Calculated properties

Compound, System, Functional, Remark, Reaction threshold energy from thermochemistry at 0 K [eV]
electron-induced loss of a singly charged hydrogen cation from gas-phase RuH2Cl2 leaving neutral RuHCl2 and 2 free electrons, -, CCSD(T)//ωB97X-D3(BJ), not checked against measurements, 16.06
gas-phase dissociative electron attachment e⁻ + SbH2(OEt) → SbH2⁻ + OEt, -, r2SCAN-D4//ωB97X-D3(BJ), not checked against measurements; a structure keeps a stray imaginary mode, 1.22
the gas-phase ion-pair formation e⁻ + InF(OH)2 → In(OH)2⁺ + F⁻ + e⁻, -, ωB97M-V//ωB97X-D3(BJ), not checked against measurements, 8.95
gas-phase ion-pair dissociation e⁻ + TiOF2 → TiF2⁺ + O⁻ + e⁻, -, r2SCAN-D4//ωB97X-D3(BJ), not checked against measurements, 13.34
electron-induced loss of a singly charged hydrogen cation from gas-phase Rh(O)H2 leaving neutral Rh(O)H and 2 free electrons, -, ωB97M-V//ωB97X-D3(BJ), not checked against measurements, 15.91
gas-phase dissociative ionization e⁻ + SiF2(NEt2) → SiF(NEt2)⁺ + F + 2 e⁻, -, CCSD(T)//ωB97X-D3(BJ), not checked against measurements, 13.11
gas-phase dissociative ionization e⁻ + BMeCl2 → BMeCl + Cl⁺ + 2 e⁻, -, PBE0-D3(BJ)//ωB97X-D3(BJ), not checked against measurements, 18.11
the gas-phase dissociative ionization e⁻ + Si(OH)(OEt)2 → Si(OH)(OEt)⁺ + OEt + 2 e⁻, -, ωB97M-V//ωB97X-D3(BJ), not checked against measurements; a structure keeps a stray imaginary mode, 11.28
electron-impact dissociative attachment of CHF=CH gas producing CHFC + H⁻, parent molecule: 2-fluorovinyl radical, PBE0-D3(BJ)//ωB97X-D3(BJ), not checked against measurements, 3.65
gas-phase ion-pair dissociation e⁻ + ReO3F → ReO3⁺ + F⁻ + e⁻, -, B2GP-PLYP-D3(BJ)//ωB97X-D3(BJ), not checked against measurements, 12.38
gas-phase ion-pair formation e⁻ + W(iPr)Cl5 → WCl5⁻ + iPr⁺ + e⁻, -, PBE0-D3(BJ)//ωB97X-D3(BJ), not checked against measurements, 4.83
the gas-phase dissociative ionization e⁻ + HfMe(NMe2)2 → Hf(NMe2)2⁺ + CH3 + 2 e⁻, -, PBE0-D3(BJ)//ωB97X-D3(BJ), not checked against measurements, 8.67
the gas-phase dissociative ionization e⁻ + MnO(OH)2 → MnO(OH) + OH⁺ + 2 e⁻, -, CCSD(T)//ωB97X-D3(BJ), not checked against measurements; some of this molecule's thresholds have a large triples correction; spin-contaminated, 16.34
gas-phase dissociative electron attachment e⁻ + GaMe(OiPr) → Ga(OiPr) + CH3⁻, -, PBE0-D3(BJ)//ωB97X-D3(BJ), not checked against measurements, 1.01
electron-induced loss of a singly charged chlorine cation from gas-phase CoCl(CO)3 leaving neutral Co(CO)3 and 2 free electrons, -, ωB97M-V//ωB97X-D3(BJ), not checked against measurements; a ground state's spin is unsure, 16.62
the gas-phase dissociative ionization e⁻ + CHF=CF → CHFC + F⁺ + 2 e⁻, "parent molecule: 1,2-difluorovinyl radical", CCSD(T)//ωB97X-D3(BJ), not checked against measurements, 21.59